Calculated properties

layered alpha-AlLiO2, +2.4% biaxial strain in the (0001) plane by GGA-PBEsol (remark: without LO-TO splitting) => ω_max(Γ) 685 cm⁻¹